{"formula": "Ag2AuTaTe4", "sg": "P-42m", "case": "temperature: 300", "xc": "r2SCAN+rVV10", "lattice thermal conductivity κL in the c direction at 300 K from the phonon BTE with the r2SCAN functional [W m⁻¹ K⁻¹]": 2.67}
{"formula": "CuAu-ordered GaAlN2", "case": "temperature: 300", "xc": "DFT (r2SCAN)", "lattice thermal conductivity κL in the c direction at 300 K from the phonon BTE with the r2SCAN functional [W m⁻¹ K⁻¹]": 115.56}
{"formula": "Al4 N8 Si3", "sg": "R3m", "case": "temperature: 300, grain: 20", "xc": "DFT (r2SCAN)", "lattice thermal conductivity κL in the c direction at 300 K from the phonon BTE with the r2SCAN functional [W m⁻¹ K⁻¹]": 88.10}
{"formula": "rock salt calcium telluride", "sg": "Fm-3m", "case": "temperature: 300", "xc": "DFT (r2SCAN)", "lattice thermal conductivity κL in the c direction at 300 K from the phonon BTE with the r2SCAN functional [W m⁻¹ K⁻¹]": 10.01}